Calculated properties

formula & system & functional & remark & mean bond length from Fe to the ligand's phenolic O [Å] & average Fe–OH₂ bond length [Å] & number of hydrogen bonds donated to outer-sphere water molecules & number of H-bonds accepted from outer-shell waters \\
\hline
[Fe(C$_{6}$H$_{4}$O$_{2}$)(H$_{2}$O)$_{4}$]⁺ dissolved in water & octahedral, sextet, ligand bound by 2 phenolic O; ligand, in any protonation state: catecholate & B3LYP-D4/C-PCM with 12 explicit outer waters & a ligand is largely a radical, so the oxidation state is only formal & 2.014 & 2.136 & 8 & 5 \\